| compound | case | theory | remark | Br-projected weight of the conduction-band edge [%] | energy of the minority-spin conduction band edge relative to the majority-spin edge [eV] |
|---|---|---|---|---|---|
| hexagonal 2H-MoTe2 (P63/mmc) with Te sites 1% occupied by Br (2.6×10²⁰ dopants/cm³) | no SOC, bulk layered, periodic neutral dopants at the undoped r2SCAN+rVV10 lattice constants, m site | r2SCAN on r2SCAN+rVV10 geometries | not checked against measurements; another form is close in energy, and other methods may prefer it | 0.3 | -0.002 |